First-principles data

Crystal & Space group & Method & Remark & Energy of mixing from TaVO5 and NbVO5 in the P2/m structure [meV/atom] \\
\hline
monoclinic ordered Ta$_{0.5}$Nb$_{0.5}$VO$_{5}$ & Pm & PBE+U & doubtful: it includes the strain energy of another functional's geometry & 0.083 \\